DFT results

With vdW-DF3-opt2, we obtain for ScGeTe3 (R-3) a net magnetic moment μ of 0.00 μB/atom.
Calculations on the (112) surface plane of Ac2 Mg1 Te6 Zr1 (P2<sub>1</sub>/c) with r2SCAN+rVV10 yield a specific surface energy of 0.60 J/m².
Calculations on the (11-1) surface plane of Co2 Fe1 Ge4 (C2/m) with DFT-r2SCAN yield a specific surface energy of 1.32 J/m².
Calculations on Cu1 Ni1 Zn2 (Fm-3m) with DFT-r2SCAN yield a net magnetic moment μ of 0.00 μB/atom.